| Crystal | Space group | Case | Method | Remark | Result |
|---|---|---|---|---|---|
| GeSiS2Se2 | C2 | +1% uniaxial strain along [001], other dimensions held | LDA | - | hole eff. mass (directional harmonic avg.) 1.004 m_0; E(ε) − E(0) 0.335 meV per atom; uniaxial tensile stress (negative in compression) 0.541 GPa |
| Cd2InVO6 | C2/m, #12 | - | LDA | doubtful | hole eff. mass (directional harmonic avg.) 1.904 m_0 |